{"formula": "adsorbed CHCHCCH2O on Ru(10-11)", "xc": "optB88-vdW//rev-vdW-DF2", "remark": "the same calculation in rev-vdW-DF2 missed its lab check", "formation energy referenced to gas-phase CH4, H2O and H2 [eV]": 2.75}
{"formula": "Ta(NH2)(HF)F2 adsorbed on N-terminated ε-TaN(10-11)", "xc": "r2SCAN+rVV10//rev-vdW-DF2", "remark": "the same calculation in rev-vdW-DF2 missed its lab check; some starts fell apart, so it may be short-lived", "ΔE_form (ref. Ta(s), HF(g), NH3(g), H2(g)) [eV]": -5.95}
{"formula": "adsorbed SiCH2CHCH2 on the Si-terminated (011) surface of MnP-type RhSi (axis convention b < a < c)", "xc": "RPBE//rev-vdW-DF2", "remark": "the same calculation in rev-vdW-DF2 missed its lab check", "formation energy referenced to gas-phase CH4, SiH4 and H2 [eV]": 2.65}
{"formula": "cyclo[C(CC)CCH(O)CHCHCH] adsorbed on Mo(111)", "xc": "RPBE//rev-vdW-DF2", "remark": "the same calculation in rev-vdW-DF2 missed its lab check", "formation energy referenced to gas-phase CH4, H2O and H2 [eV]": 9.72}
{"formula": "N on O's site in amorphous InGaZnO4 of low density (4.75 g/cm³)", "case": "at an O site originally bonded to Zn at 2.06 Å, In at 2.07 Å, In at 2.09 Å, Fermi level at the conduction band minimum, against ½N2 and ½O2", "xc": "HISS", "remark": "a learned potential made the glass; not checked against measurements, and a related check on crystals missed; a single hole may be bound too weakly; one site in one model", "ΔEf (charge 0) [eV]": 4.25}
{"formula": "Rh self-adatom on fcc Rh(100)", "case": "ideal, unreconstructed surface", "xc": "RPBE", "remark": "not checked against measurements", "E^f with respect to bulk [eV]": 0.66}
{"formula": "adsorbed cyclo[CH2CHCHCHCHCH] on the Al-terminated RuAl(100) surface", "xc": "optB88-vdW//rev-vdW-DF2", "remark": "the same calculation in rev-vdW-DF2 missed its lab check", "formation energy referenced to gas-phase CH4 and H2 [eV]": 4.99}
{"formula": "adsorbed Co(CH2CCH2)(CO)2 on Co(0001)", "xc": "r2SCAN+rVV10//rev-vdW-DF2", "remark": "the same calculation in rev-vdW-DF2 missed its lab check; its magnetic state may differ from rev-vdW-DF2's; some starts fell apart, so it may be short-lived", "ΔE_form (ref. Co(s), CH4(g), H2O(g), H2(g)) [eV]": 6.78}
{"formula": "adsorbed CoH on Si-terminated CoSi2(111)", "xc": "r2SCAN+rVV10//rev-vdW-DF2", "remark": "the same calculation in rev-vdW-DF2 missed its lab check", "formation energy from bulk Co and gaseous H2 [eV]": -0.39}
{"formula": "single Cl-for-O substitution in an amorphous oxide with cation composition In:Ga:Zn = 1:3:2", "case": "in place of an O atom that was bonded to Ga at 1.84 and 1.85 Å and Zn at 1.99 Å, Fermi level at the bottom of the conduction band, with 1/2 Cl2 and 1/2 O2 as references", "xc": "HSE06 (relaxed in HSE06)", "remark": "a learned potential made the glass; not checked against measurements; one site in one model", "ΔEf (charge +1) [eV]": 2.50}
{"formula": "adsorbed SiClN(CH3)2 on Si-terminated NiSi2(111)", "xc": "r2SCAN+rVV10//rev-vdW-DF2", "remark": "the same calculation in rev-vdW-DF2 missed its lab check", "ΔEf (references: CH4(g), NH3(g), SiH4(g), HCl(g), H2(g)) [eV]": -0.16}
{"formula": "adsorbed Si(CH3)2 on Ir(111)", "xc": "RPBE//rev-vdW-DF2", "remark": "the same calculation in rev-vdW-DF2 missed its lab check", "formation energy referenced to gas-phase CH4, SiH4 and H2 [eV]": -0.49}
{"formula": "atomic O coadsorbed with a pre-existing Si adlayer (16.9 atoms nm⁻²) on Si-terminated tetragonal MoSi2(112)", "case": "supercell area of 1.24 nm²", "xc": "r2SCAN+rVV10//rev-vdW-DF2", "remark": "the same calculation in rev-vdW-DF2 missed its lab check on clean surfaces; the surface itself rearranges; the layer rearranges into a lower form than its reference", "formation energy referenced to gas-phase H2O and H2 [eV]": -1.90, "adsorption energy penalty vs. the clean surface (positive = weaker binding) [eV]": -1.00}
{"formula": "molecule of O2 occupying an interstice in an amorphous oxide of In and Zn in the atomic ratio 2:1", "case": "at a site beside a void where it rests at charge 0 as a triplet O2 molecule, with O bonded to Zn at 2.20 Å, and O bonded to Zn at 2.22 Å, Fermi level at the conduction band minimum, against O2 gas", "xc": "HSE06 (relaxed in HSE06)", "remark": "a learned potential made the glass; not checked against measurements, and a related check on crystals missed; without dispersion; one site in one model", "ΔEf (charge 0) [eV]": 1.40, "ΔEf (charge -2) [eV]": -0.13}
{"formula": "adsorbed BCl on Cu(111)", "xc": "r2SCAN+rVV10//rev-vdW-DF2", "remark": "the same calculation in rev-vdW-DF2 missed its lab check", "formation energy referenced to gas-phase BH3, HCl and H2 [eV]": -1.40}
{"formula": "atomic Ti adsorbed on Al-terminated γ-TiAl(110)", "xc": "rev-vdW-DF2", "remark": "this method missed its lab check", "formation energy referenced to solid Ti [eV]": 0.58}
{"formula": "N_O in amorphous Ga-Zn oxide (Ga:Zn = 1:1)", "case": "O site originally coordinated by two Ga (1.92, 1.96 Å) and two Zn (2.00, 2.21 Å), Fermi level at the CBM, relative to ½N2 and ½O2", "xc": "DD-PBE0", "remark": "a learned potential made the glass; not checked against measurements, and a related check on crystals missed; one site in one model", "ΔEf (charge +1) [eV]": 7.43, "ΔEf (charge -1) [eV]": 2.65}
{"formula": "Cl on O's site in amorphous In2O3", "case": "at an O site originally bonded to In at 2.05 Å, In at 2.11 Å, In at 2.20 Å, In at 2.23 Å, Fermi level at the conduction band minimum, against ½Cl2 and ½O2", "xc": "DD-PBE0", "remark": "a learned potential made the glass; not checked against measurements; one site in one model; the ion has left its site, so it's more like an interstitial near a neutral vacancy", "ΔEf (charge -1) [eV]": 3.72}
{"formula": "Ti(CH3C(CH2)CH3)(CH3)Cl2 adsorbed on Al-terminated Al3Ti(110)", "xc": "optB88-vdW//rev-vdW-DF2", "remark": "the same calculation in rev-vdW-DF2 missed its lab check", "ΔE_form (ref. Ti(s), CH4(g), HCl(g), H2(g)) [eV]": -1.00}
{"formula": "C2(ads) on β-Mo2N(001) (Mo/N-term.)", "xc": "r2SCAN+rVV10//rev-vdW-DF2", "remark": "the same calculation in rev-vdW-DF2 missed its lab check", "formation energy referenced to gas-phase CH4 and H2 [eV]": 2.90}
{"formula": "+2 charged peroxide defect (self-trapped holes) in amorphous indium gallium zinc oxide (In:Ga:Zn = 1:4:1)", "case": "on atoms within a few Å of an O site at the top of the valence band, originally bonded to Ga at 1.82 Å, Zn at 2.00 Å, In at 2.12 Å, Fermi level at the conduction band minimum, against the perfect film", "xc": "DFT-r2SCAN", "remark": "a learned potential made the glass; not checked against measurements, and a related check on crystals missed; one site in one model; the holes would rather be in the valence band", "ΔEf (charge +2) [eV]": 4.03}
{"formula": "interstitial molecular O2 in amorphous In-Ga-Zn-O with In:Ga:Zn of 4:2:3", "case": "averaged over sites bordering voids, Fermi level at the bottom of the conduction band, O2 gas as reference", "xc": "DD-PBE0", "remark": "a learned potential made the glass; not checked against measurements, and a related check on crystals missed; without dispersion", "ΔEf (charge -1) [eV]": 0.22, "ΔEf (charge -2) [eV]": -0.42, "ΔEf (charge 0) [eV]": 1.36}